Calculated properties

germanium dangling bond backed by three germanium atoms near the interface between nitrided GeO2 and (001) germanium, 0.9 Å into the Ge from interface 2, total charge 0, reaction: Ge• + H2 → Ge-H + H by HSE (remark: one path at one site in one model; not checked against measurements) → reaction energy from separated reactants to separated products 1.65 eV
near-interface Si dangling bond with three C back-bonds at SiO2 on both polar faces of 4H-SiC, in model 3, 0.6 Å into the 4H-SiC from interface 1, the Si face, (0001), of 4H-SiC against SiO2, total charge 0, reaction: Si• + HCl → Si-Cl + H by RPBE (remark: one path at one site in one model; not checked against measurements) → reaction energy from separated reactants to separated products 0.66 eV
SiO2/Si(001) (model 2), Si dangling bond (backed by three Si, a centre of the Pb family) near the interface, 1.2 Å into the Si from interface 2, total charge 0, reaction: Si• + H2 → Si-H + H by RPBE (remark: one path at one site in one model; the same calculation in HSE06 missed its lab check) → reaction energy from separated reactants to separated products 1.36 eV
Si dangling bond back-bonded to two Si and one O near the interface of the HfO2/SiO2/Si(001) stack, 0.6 Å into the Si from interface 1, the upper (001) face of Si against SiO2, total charge 0, reaction: Si• + H2 → Si-H + H by HSE (remark: one path at one site in one model; this method missed its lab check) → reaction energy from separated reactants to separated products 1.01 eV
Si3≡Si• dangling bond near the Si2N2O/Si(001) interface, 1.0 Å into the Si from interface 2, total charge 0, reaction: Si• + H2 → Si-H + H by RPBE (remark: one path at one site in one model; an end point may not be fully relaxed; the same calculation in HSE06 missed its lab check) → reaction energy from separated reactants to separated products 1.51 eV